Calculated properties

Crystal	Symmetry	Case	Method	Remark	Result
diamond cubic Si	Fd-3m, no. 227	(C_{Si}–Pt_{Si}) defect complex, net spin 0 μB at charge 0 and 1 μB at charge -1	DD-r2SCAN	from an extrapolated curve; such barriers missed their lab check, and real ones can be far lower	classical capture barrier from the configuration-coordinate curves (electron capture at charge 0) 0.04 eV
bare (110) face of GaAs	-	surface As atom (bonded to 3 Ga, and to Zr of the adsorbate; 0.2 Å below the adsorbate-free surface's top heavy atom; one of 2 alike) beside intact adsorbed ZrCl4, coverage 0.74 per nm²	PBEsol ΔSCF on r2SCAN+rVV10 geometries	its lab check passed, but had no case like this; its calibration, in a metal, may not carry over	core-level As 3d5/2 binding energy (from the vacuum level of the adsorbate-free surface, calibrated to one measured line) 45.66 eV